Relaxed structures from a DFT study of these cases:
- a Si dangling bond (backed by two O and one Si) with added O near the interface of SiO2 on Si(001) (model 2)
- a Si dangling bond (backed by two O and one Si) near the interface of SiO2 on Si(001) (model 2)

They can include metastable forms and reference structures, such as a clean host or a free molecule. Learned potentials proposed many of the starting structures, and made any amorphous part.

A periodic cell (H5O85Si167, charge -1), relaxed in r2SCAN:
257
Lattice="12.1738 0 0 0 12.1738 0 0.0833 -0.0539 29.9199" pbc="T T T"
H 12.121 8.184 0.059
Si 9.066 6.943 0.198
Si 7.024 10.74 0.545
Si 4.107 5.24 0.656
O 7.849 7.925 0.659
Si 0.928 0.404 0.822
O 8.607 5.567 0.918
O 3.861 6.791 1.049
H 3.527 1.225 1.11
Si 10.062 3.001 1.092
Si 11.16 7.749 1.088
O 2.041 11.416 1.136
Si 4.912 1.754 1.214
Si 0.026 4.089 1.219
Si 10.905 11.637 1.261
Si 7.316 8.832 1.939
O 2.986 9.092 1.878
Si 6.145 0.048 2.213
Si 8.734 4.585 2.226
Si 1.132 2.328 2.302
Si 4.736 3.752 2.363
Si 3.539 7.641 2.408
Si 2.511 10.556 2.448
Si 9.919 1.143 2.484
Si 12.053 6.061 2.46
Si 10.989 9.646 2.465
Si 6.739 4.263 3.529
Si 5.587 7.987 3.502
Si 7.928 0.651 3.638
Si 9.03 9.176 3.621
Si 4.351 11.486 3.612
Si 2.96 2.996 3.678
Si 1.796 6.667 3.699
Si 10.272 5.449 3.818
Si 0.636 10.213 3.823
Si 11.645 1.803 3.879
Si 6.131 6.113 4.894
Si 3.679 1.153 4.974
Si 7.308 2.468 4.99
Si 2.392 4.829 5.048
Si 9.638 7.338 5.046
Si 4.939 9.702 5.012
Si 8.49 10.981 5.019
Si 0.049 12.094 5.128
Si 10.969 3.647 5.159
Si 1.223 8.42 5.164
Si 4.293 5.464 6.306
Si 1.896 0.55 6.415
Si 5.489 1.814 6.351
Si 9.109 3.023 6.428
Si 7.857 6.688 6.406
Si 11.504 7.875 6.43
Si 3.106 9.079 6.4
Si 6.704 10.342 6.406
Si 10.336 11.525 6.405
Si 0.618 4.258 6.483
Si 6.097 -0.006 7.739
Si 4.882 3.643 7.716
Si 3.686 7.256 7.743
Si 9.739 1.18 7.762
Si 1.252 2.385 7.768
Si 8.499 4.859 7.772
Si 12.147 6.077 7.814
Si 7.28 8.513 7.773
Si 10.938 9.712 7.783
Si 2.486 10.905 7.771
Si 7.923 0.564 9.112
Si 11.588 1.765 9.117
Si 3.069 3.016 9.115
Si 6.683 4.235 9.132
Si 1.842 6.696 9.116
Si 5.466 7.898 9.139
Si 9.111 9.098 9.13
Si 0.625 10.318 9.111
Si 4.294 11.551 9.123
Si 10.327 5.446 9.154
Si 3.669 1.181 10.494
Si 7.289 2.37 10.464
Si 10.959 3.589 10.466
Si 2.449 4.854 10.453
Si 6.089 6.08 10.493
Si 9.729 7.292 10.498
Si 1.237 8.518 10.496
Si 4.872 9.737 10.498
Si 8.531 10.926 10.494
Si 12.198 12.12 10.508
Si 9.125 2.947 11.799
Si 0.623 4.228 11.796
Si 4.259 5.46 11.838
Si 11.564 7.915 11.841
Si 6.7 10.35 11.846
Si 1.861 0.541 11.878
Si 5.486 1.769 11.867
Si 7.91 6.699 11.861
Si 3.043 9.165 11.873
Si 10.372 11.483 11.87
Si 8.489 4.784 13.102
Si 12.14 6.054 13.129
Si 9.723 1.131 13.192
Si 1.281 2.419 13.15
Si 4.901 3.626 13.187
Si 3.658 7.314 13.164
Si 7.351 8.575 13.217
Si 11.004 9.691 13.309
Si 6.039 12.111 13.268
Si 2.428 10.92 13.358
Si 11.615 1.778 14.431
Si 10.282 5.402 14.435
Si 1.772 6.732 14.442
Si 3.11 2.988 14.543
Si 5.508 7.931 14.5
Si 7.888 0.53 14.579
Si 6.733 4.212 14.552
Si 9.158 9.148 14.674
Si 4.264 11.48 14.749
Si 0.601 10.31 14.789
Si 10.988 3.586 15.749
Si 2.563 4.952 15.701
Si 6.35 6.169 15.799
Si 9.399 7.081 15.829
Si 7.374 2.398 15.912
Si 12.162 0.134 16.001
Si 3.723 1.236 16.026
Si 1.109 8.329 16.084
Si 4.872 9.553 16.087
Si 8.528 10.988 16.081
O 7.879 6.596 16.387
Si 0.624 4.445 16.943
Si 4.256 5.962 17.052
Si 10.113 0.295 17.211
Si 9.367 2.618 17.165
Si 11.368 7.211 17.232
Si 1.81 0.859 17.343
Si 3.241 8.189 17.301
Si 5.637 1.79 17.372
Si 6.801 9.976 17.39
O 12.128 5.808 17.596
O 5.352 3.159 18.239
H 2.143 11.894 18.234
O 6.144 0.585 18.281
Si 1.47 2.949 18.499
O 9.199 3.43 18.613
Si 4.314 4.304 18.727
O 10.875 7.686 18.7
O 3.014 8.518 18.891
O 2.893 3.567 19.021
O 10.191 10.153 18.995
Si 6.05 11.261 19.217
Si 6.99 8.532 19.276
Si 10.583 11.681 19.343
O 6.274 7.065 19.512
O 4.471 11.554 19.637
Si 10.086 8.699 19.668
O 0.488 2.885 19.788
O 12.139 11.793 19.837
O 8.528 8.327 19.862
O 6.03 9.605 19.999
O 4.84 4.925 20.123
Si 8.936 3.264 20.21
O 7.971 2.007 20.44
O 7.114 11.737 20.378
Si 2.946 8.363 20.503
O 9.708 0.037 20.599
Si 5.357 6.365 20.658
O 2.343 0.127 20.911
O 8.235 4.537 20.942
O 1.426 7.939 20.913
Si 8.203 0.51 21.013
O 10.335 2.977 20.967
O 4.051 7.276 21.012
O 10.958 8.754 21.026
Si 3.651 11.32 20.985
Si 0.762 -0.001 21.207
Si 11.912 2.787 21.205
O 3.17 9.793 21.193
Si 12.192 7.962 21.712
O 0.136 1.354 21.833
O 11.695 6.427 21.807
O 6.273 5.982 21.957
O 0.183 3.912 22.26
Si 7.335 4.795 22.279
O 0.617 11.01 22.295
O 4.557 11.675 22.276
H 8.13 0.5 22.48
O 6.615 3.4 22.727
Si 12.017 5.329 22.929
O 0.151 8.65 23.189
O 8.249 5.221 23.561
Si 12.221 10.225 23.561
O 4.97 1.582 23.75
O 1.146 5.831 23.726
Si 4.598 0.015 23.787
O 10.702 10.74 23.8
O 10.82 5.294 24
Si 6.125 2.643 24.072
O 3.141 11.951 24.46
Si 9.425 4.791 24.59
O 9.554 3.179 24.728
O 5.697 11.428 24.688
O 7.331 1.859 24.838
O 8.198 10.65 24.781
O 0.954 10.525 24.882
O 3.235 5.216 25.008
O 5.602 6.368 24.954
O 6.309 8.894 24.961
Si 9.72 11.099 25.028
O 5.501 3.757 25.058
O 9.669 0.54 25.243
Si 1.651 5.412 25.183
Si 8.837 1.919 25.437
Si 6.722 10.403 25.362
Si 4.746 5.101 25.482
Si 2.379 10.994 25.502
O 0.975 3.982 25.596
Si 6.038 7.612 25.883
O 3.297 9.714 25.887
O 9.197 5.468 26.052
O 1.29 6.616 26.214
O 10.294 10.181 26.233
O 2.908 2.451 26.563
O 7.37 7.252 26.728
O 0.447 1.559 26.816
Si 1.373 2.915 26.757
O 4.846 7.911 26.936
O 2.144 11.751 26.912
O 8.776 2.236 27.023
O 6.688 10.523 27.001
O 4.731 5.153 27.103
H 3.623 2.674 27.168
Si 8.276 6.026 27.259
Si 3.723 9.006 27.287
O 12.017 8.506 27.5
Si 1.092 7.435 27.597
Si 11.121 9.876 27.572
Si 0.892 0.237 27.677
O 7.308 4.811 27.75
O 2.422 8.305 27.944
O 11.991 11.217 27.86
O 5.435 2.913 28.072
O 1.129 3.704 28.133
Si 5.773 4.506 28.138
O 5.516 0.291 28.266
O 4.414 10.06 28.32
Si 5.836 10.862 28.362
O 9.273 0.147 28.498
Si 8.878 1.719 28.532
O 9.152 6.586 28.51
O 0.918 6.285 28.746
O 10 9.78 28.767
Si 5.868 1.674 29.038
O 1.254 0.754 29.175
O 7.46 1.829 29.298
Si 1.307 4.787 29.295
O 9.886 2.637 29.401
O 5.49 5.121 29.599
Si 9.386 11.089 29.585
O 2.881 4.712 29.742

A periodic cell (H5O85Si167, charge +1), relaxed in r2SCAN:
257
Lattice="12.1738 0 0 0 12.1738 0 0.0833 -0.0539 29.9199" pbc="T T T"
H 12.1 8.19 0.062
Si 9.044 6.952 0.214
Si 7.007 10.748 0.568
Si 4.087 5.248 0.664
O 7.829 7.937 0.668
Si 0.902 0.412 0.843
O 8.581 5.578 0.935
H 3.502 1.226 1.131
Si 10.045 3.005 1.092
O 3.857 6.801 1.051
Si 11.143 7.753 1.092
O 2.022 11.424 1.136
Si 4.886 1.758 1.222
Si 0.008 4.088 1.216
Si 10.883 11.64 1.272
O 2.974 9.098 1.879
Si 7.299 8.836 1.953
Si 6.127 0.058 2.223
Si 8.718 4.585 2.23
Si 1.115 2.334 2.312
Si 4.72 3.758 2.368
Si 3.527 7.647 2.407
Si 2.496 10.561 2.444
Si 9.901 1.15 2.49
Si 12.039 6.06 2.457
Si 10.973 9.646 2.47
Si 6.724 4.26 3.532
Si 5.573 7.987 3.507
Si 7.914 0.654 3.643
Si 9.017 9.174 3.628
Si 4.336 11.487 3.614
Si 2.946 2.997 3.682
Si 1.784 6.665 3.694
Si 10.261 5.447 3.818
Si 0.623 10.212 3.822
Si 11.629 1.806 3.884
Si 6.12 6.112 4.895
Si 3.667 1.153 4.973
Si 7.296 2.469 4.993
Si 2.382 4.83 5.047
Si 9.629 7.335 5.045
Si 4.928 9.702 5.012
Si 8.48 10.981 5.019
Si 0.038 12.093 5.125
Si 10.958 3.648 5.162
Si 1.214 8.417 5.159
Si 5.479 1.809 6.349
Si 4.285 5.46 6.303
Si 1.887 0.545 6.411
Si 9.1 3.021 6.428
Si 7.849 6.683 6.404
Si 11.496 7.87 6.424
Si 3.096 9.073 6.396
Si 6.696 10.338 6.403
Si 10.328 11.521 6.4
Si 0.611 4.256 6.481
Si 6.092 -0.012 7.735
Si 4.876 3.638 7.711
Si 3.679 7.25 7.739
Si 9.736 1.177 7.755
Si 1.246 2.38 7.761
Si 8.495 4.856 7.771
Si 12.142 6.074 7.81
Si 7.274 8.508 7.768
Si 10.933 9.706 7.775
Si 2.479 10.899 7.763
Si 7.923 0.556 9.101
Si 11.585 1.757 9.108
Si 3.065 3.008 9.106
Si 6.68 4.225 9.125
Si 10.326 5.439 9.149
Si 1.836 6.688 9.111
Si 5.462 7.887 9.132
Si 9.108 9.088 9.121
Si 0.621 10.309 9.101
Si 4.289 11.54 9.112
Si 2.445 4.844 10.443
Si 3.665 1.169 10.478
Si 7.294 2.361 10.452
Si 10.964 3.58 10.457
Si 6.089 6.069 10.484
Si 9.731 7.286 10.49
Si 1.233 8.511 10.489
Si 4.867 9.726 10.487
Si 8.535 10.918 10.48
Si 12.196 12.109 10.495
Si 5.485 1.757 11.842
Si 9.133 2.935 11.786
Si 0.627 4.216 11.791
Si 4.258 5.445 11.823
Si 7.916 6.679 11.848
Si 11.564 7.907 11.837
Si 6.703 10.337 11.823
Si 1.857 0.53 11.862
Si 3.041 9.153 11.864
Si 10.375 11.471 11.86
Si 1.284 2.401 13.141
Si 8.509 4.769 13.094
Si 12.146 6.045 13.118
Si 3.648 7.295 13.148
Si 9.741 1.122 13.178
Si 4.902 3.607 13.164
Si 7.36 8.563 13.191
Si 6.041 12.096 13.237
Si 11.018 9.687 13.307
Si 2.413 10.909 13.342
Si 11.628 1.761 14.432
Si 10.302 5.383 14.432
Si 1.773 6.712 14.438
Si 7.887 0.527 14.539
Si 3.121 2.965 14.525
Si 6.736 4.193 14.517
Si 5.523 7.892 14.46
Si 9.169 9.105 14.657
Si 4.259 11.481 14.71
Si 0.608 10.302 14.804
Si 11.022 3.573 15.75
Si 2.562 4.918 15.678
Si 6.368 6.139 15.764
Si 9.418 7.049 15.832
Si 7.401 2.393 15.882
Si 12.187 0.134 16.019
Si 3.718 1.211 16.023
Si 4.782 9.514 16.02
Si 8.591 11.011 16.035
Si 1.109 8.306 16.084
O 7.888 6.564 16.395
Si 0.659 4.408 16.967
Si 4.274 5.921 16.994
Si 9.376 2.64 17.146
Si 6.859 9.758 17.092
Si 10.126 0.33 17.216
Si 11.396 7.171 17.232
Si 5.65 1.803 17.308
Si 3.219 8.121 17.316
Si 1.83 0.866 17.392
O 12.163 5.776 17.596
O 6.188 0.514 18.224
O 5.384 3.083 18.299
H 2.161 11.887 18.271
Si 1.539 2.968 18.563
O 9.165 3.458 18.585
Si 4.384 4.316 18.695
O 10.921 7.603 18.729
O 3.041 8.458 18.917
O 10.403 10.121 18.869
O 6.564 10.174 18.894
Si 7.211 8.509 18.966
O 2.964 3.615 19.071
Si 10.579 11.669 19.318
Si 6.004 11.665 19.451
Si 10.215 8.72 19.623
O 6.169 7.5 19.653
O 8.605 8.45 19.77
O 4.454 11.528 19.779
O 0.596 2.889 19.877
O 12.084 11.901 19.89
O 5.019 5.06 19.989
Si 8.953 3.256 20.182
O 8.014 1.961 20.39
Si 2.895 8.317 20.528
O 9.543 11.968 20.535
Si 5.38 6.471 20.685
O 6.894 11.89 20.755
O 10.359 2.902 20.884
O 8.257 4.51 20.94
O 1.383 7.92 20.932
O 2.297 0.132 20.957
O 10.969 8.799 21.032
Si 8.239 0.544 21.132
O 4.01 7.253 21.075
Si 3.559 11.305 21.115
Si 11.925 2.803 21.241
O 3.155 9.756 21.193
Si 0.71 0.031 21.274
O 11.627 6.458 21.848
Si 12.163 7.974 21.765
O 0.114 1.382 21.922
O 6.354 6.049 21.909
O 0.1 3.949 22.291
Si 7.352 4.805 22.277
O 0.584 11.003 22.311
O 4.48 11.611 22.384
H 8.357 0.641 22.583
O 6.578 3.433 22.693
Si 11.976 5.366 22.978
O 0.13 8.671 23.226
O 8.255 5.218 23.556
Si 12.193 10.247 23.609
O 4.976 1.587 23.708
O 1.129 5.862 23.727
O 10.673 10.762 23.815
Si 4.571 0.039 23.876
Si 6.108 2.672 24.058
O 10.8 5.342 24.062
O 3.113 12.017 24.541
Si 9.409 4.807 24.63
O 9.554 3.195 24.748
O 7.328 1.896 24.8
O 8.169 10.67 24.788
O 5.681 11.459 24.756
O 0.937 10.567 24.906
O 5.471 3.776 25.031
O 3.217 5.251 24.994
O 5.592 6.379 24.952
O 6.283 8.913 24.973
Si 9.691 11.114 25.055
O 9.643 0.557 25.248
Si 1.636 5.438 25.192
Si 6.708 10.41 25.407
Si 8.818 1.939 25.451
Si 4.723 5.119 25.484
O 0.957 4.003 25.584
Si 2.354 11.027 25.562
Si 6.011 7.624 25.895
O 3.273 9.742 25.91
O 9.152 5.485 26.073
O 1.268 6.64 26.216
O 10.269 10.187 26.242
O 2.899 2.491 26.512
Si 1.361 2.932 26.745
O 7.335 7.268 26.748
O 0.432 1.577 26.817
O 4.802 7.912 26.927
O 8.725 2.241 27.032
O 6.688 10.51 27.039
O 2.116 11.765 26.973
O 4.709 5.153 27.1
H 3.596 2.623 27.165
Si 8.237 6.041 27.286
Si 3.697 9.014 27.306
O 11.994 8.523 27.506
Si 1.066 7.448 27.609
Si 11.094 9.888 27.591
Si 0.848 0.264 27.706
O 7.277 4.815 27.757
O 11.948 11.242 27.868
O 2.393 8.319 27.958
O 5.407 2.908 28.068
O 1.136 3.717 28.122
Si 5.743 4.502 28.143
O 5.502 0.288 28.272
O 4.404 10.056 28.339
Si 5.822 10.86 28.395
O 9.239 0.154 28.505
Si 8.844 1.726 28.545
O 9.123 6.596 28.526
O 0.891 6.29 28.746
O 9.97 9.788 28.779
Si 5.841 1.675 29.045
O 1.202 0.788 29.199
O 7.431 1.841 29.315
Si 1.289 4.793 29.296
O 9.862 2.643 29.401
O 5.465 5.116 29.602
Si 9.36 11.099 29.598
O 2.857 4.725 29.757

A periodic cell (H5O85Si167, charge -1), relaxed in r2SCAN:
257
Lattice="12.1738 0 0 0 12.1738 0 0.0833 -0.0539 29.9199" pbc="T T T"
H 12.087 8.19 0.063
Si 9.039 6.939 0.204
Si 7.002 10.734 0.572
Si 4.093 5.236 0.657
O 7.821 7.918 0.665
Si 0.895 0.402 0.852
O 8.585 5.557 0.918
O 3.862 6.789 1.043
H 3.498 1.217 1.12
Si 10.045 2.99 1.086
Si 11.136 7.74 1.093
O 2.017 11.411 1.129
Si 4.883 1.746 1.221
Si 0.008 4.073 1.22
Si 10.878 11.625 1.277
O 2.975 9.083 1.867
Si 7.296 8.818 1.955
Si 6.122 0.045 2.224
Si 8.72 4.572 2.224
Si 1.115 2.32 2.32
Si 4.722 3.747 2.364
Si 3.528 7.633 2.404
Si 2.493 10.545 2.439
Si 9.899 1.138 2.49
Si 12.037 6.048 2.457
Si 10.967 9.631 2.473
Si 6.729 4.245 3.53
Si 5.571 7.971 3.509
Si 7.913 0.637 3.644
Si 9.013 9.155 3.631
Si 4.332 11.469 3.613
Si 2.951 2.984 3.684
Si 1.786 6.65 3.691
Si 10.26 5.432 3.818
Si 0.623 10.194 3.819
Si 11.626 1.79 3.888
Si 6.125 6.094 4.896
Si 3.67 1.135 4.974
Si 7.299 2.452 4.995
Si 2.385 4.816 5.049
Si 4.929 9.687 5.015
Si 8.479 10.963 5.023
Si 9.629 7.316 5.051
Si 0.038 12.074 5.126
Si 10.959 3.633 5.165
Si 1.216 8.401 5.159
Si 4.292 5.439 6.305
Si 1.889 0.523 6.409
Si 5.483 1.785 6.351
Si 9.104 3.001 6.432
Si 7.852 6.662 6.412
Si 11.5 7.851 6.428
Si 3.099 9.053 6.399
Si 6.698 10.317 6.409
Si 10.33 11.498 6.405
Si 0.616 4.236 6.484
Si 4.882 3.612 7.712
Si 3.69 7.23 7.74
Si 6.097 12.141 7.743
Si 9.739 1.154 7.76
Si 1.25 2.355 7.761
Si 8.5 4.833 7.778
Si 12.149 6.055 7.813
Si 7.277 8.488 7.778
Si 10.936 9.685 7.783
Si 2.482 10.88 7.766
Si 7.93 0.53 9.112
Si 11.591 1.728 9.112
Si 3.072 2.975 9.105
Si 6.683 4.198 9.13
Si 1.848 6.667 9.109
Si 5.467 7.866 9.146
Si 9.113 9.067 9.133
Si 0.627 10.288 9.109
Si 4.294 11.51 9.118
Si 10.335 5.419 9.156
Si 2.455 4.813 10.433
Si 3.675 1.138 10.486
Si 7.3 2.335 10.463
Si 10.973 3.554 10.458
Si 6.097 6.04 10.488
Si 9.74 7.263 10.501
Si 1.249 8.488 10.488
Si 4.877 9.707 10.507
Si 8.544 10.896 10.498
Si 12.193 12.083 10.511
Si 9.145 2.91 11.792
Si 0.643 4.185 11.787
Si 4.261 5.409 11.817
Si 11.58 7.903 11.832
Si 6.719 10.304 11.845
Si 1.869 0.491 11.867
Si 5.497 1.712 11.858
Si 7.915 6.663 11.855
Si 3.05 9.122 11.878
Si 10.384 11.429 11.888
Si 1.309 2.37 13.141
Si 8.511 4.745 13.096
Si 12.157 6.026 13.089
Si 3.678 7.254 13.146
Si 9.749 1.098 13.187
Si 4.907 3.571 13.161
Si 7.368 8.533 13.216
Si 10.974 9.628 13.343
Si 6.068 12.068 13.274
Si 2.424 10.881 13.361
Si 11.648 1.739 14.425
Si 10.32 5.388 14.403
Si 1.783 6.683 14.41
Si 3.141 2.929 14.543
Si 6.729 4.164 14.516
Si 5.528 7.895 14.494
Si 7.923 0.51 14.583
Si 4.276 11.434 14.736
Si 9.092 9.09 14.775
Si 0.595 10.277 14.796
Si 11.049 3.581 15.701
Si 2.576 4.9 15.671
Si 6.394 6.113 15.761
Si 7.416 2.386 15.908
Si 9.407 7.001 15.853
Si 12.199 0.123 16.024
Si 3.77 1.177 16.045
Si 1.109 8.271 16.058
Si 4.847 9.51 16.068
Si 8.624 11.029 16.104
O 7.949 6.33 16.399
Si 7.12 9.292 16.701
Si 0.667 4.401 16.959
Si 4.296 5.901 16.973
Si 9.414 2.713 17.13
Si 10.139 0.408 17.209
Si 11.393 7.146 17.223
Si 3.235 8.12 17.259
Si 1.856 0.847 17.377
Si 5.703 1.738 17.374
O 12.171 5.758 17.615
O 6.247 0.445 18.267
O 5.408 3.04 18.343
H 2.147 11.879 18.284
Si 1.564 2.95 18.54
O 9.257 3.625 18.531
Si 4.412 4.299 18.682
O 10.939 7.628 18.712
O 10.47 10.152 18.837
O 2.995 8.439 18.858
O 2.981 3.609 19.048
Si 7.127 8.733 18.998
Si 10.549 11.704 19.288
O 6.418 10.112 19.512
O 6.231 7.468 19.559
Si 10.194 8.753 19.574
Si 5.997 11.668 19.568
O 8.599 8.52 19.704
O 4.41 11.759 19.817
O 0.647 2.86 19.881
O 12.033 11.963 19.922
O 5.003 5.085 19.976
Si 9.017 3.392 20.114
O 8.128 2.064 20.256
Si 2.898 8.356 20.465
O 9.452 11.956 20.472
Si 5.408 6.526 20.604
O 6.8 0.017 20.872
O 10.409 3.098 20.874
O 8.258 4.589 20.909
O 1.401 7.931 20.928
O 2.244 0.222 21.01
O 4.047 7.334 21.023
O 10.963 8.818 20.996
Si 8.248 0.682 21.081
O 3.092 9.834 21.066
Si 3.506 11.382 21.09
Si 11.957 2.866 21.229
Si 0.657 0.099 21.293
Si 12.162 8.007 21.718
O 11.63 6.488 21.837
O 6.332 6.082 21.883
O 12.211 1.439 21.95
Si 7.335 4.846 22.231
O 0.207 3.999 22.276
O 0.555 11.069 22.335
O 4.388 11.556 22.423
H 8.498 0.878 22.51
O 6.582 3.451 22.651
Si 11.988 5.397 22.955
O 0.129 8.699 23.192
O 8.226 5.226 23.542
Si 12.184 10.263 23.599
O 4.976 1.583 23.664
O 1.101 5.917 23.76
O 10.66 10.759 23.831
Si 4.549 0.043 23.87
Si 6.101 2.68 24.001
O 10.787 5.317 24.014
Si 9.391 4.813 24.595
O 3.111 12.065 24.599
O 7.308 1.912 24.781
O 9.534 3.204 24.755
O 8.153 10.667 24.79
O 5.665 11.474 24.761
O 5.578 6.384 24.945
O 0.931 10.572 24.907
O 5.445 3.777 24.98
O 3.199 5.258 24.997
O 6.257 8.919 24.974
Si 9.672 11.116 25.056
Si 1.619 5.45 25.2
O 9.618 0.559 25.253
Si 8.792 1.944 25.439
Si 6.687 10.417 25.4
Si 4.712 5.115 25.459
O 0.948 4.008 25.586
Si 2.341 11.04 25.57
Si 5.991 7.626 25.889
O 3.262 9.752 25.916
O 9.148 5.507 26.042
O 1.264 6.637 26.247
O 10.244 10.191 26.253
O 2.884 2.483 26.527
Si 1.349 2.938 26.747
O 7.317 7.27 26.744
O 0.421 1.581 26.823
O 4.783 7.909 26.926
O 8.698 2.231 27.027
O 6.679 10.506 27.035
O 2.093 11.752 26.996
O 4.71 5.134 27.078
H 3.59 2.652 27.161
Si 8.232 6.044 27.263
Si 3.686 9.02 27.308
O 11.984 8.529 27.517
Si 1.058 7.455 27.629
Si 11.076 9.892 27.595
Si 0.83 0.266 27.716
O 7.277 4.812 27.733
O 11.921 11.251 27.875
O 2.384 8.332 27.971
O 5.41 2.9 28.06
O 1.121 3.729 28.12
Si 5.745 4.494 28.124
O 5.505 0.283 28.274
O 4.401 10.054 28.343
Si 5.823 10.855 28.396
O 9.224 0.147 28.508
Si 8.835 1.72 28.54
O 9.114 6.592 28.512
O 0.891 6.297 28.77
O 9.956 9.782 28.785
Si 5.838 1.671 29.047
O 1.183 0.79 29.208
O 7.427 1.844 29.32
Si 1.286 4.792 29.305
O 9.861 2.633 29.391
O 5.464 5.11 29.582
Si 9.35 11.095 29.606
O 2.859 4.716 29.748
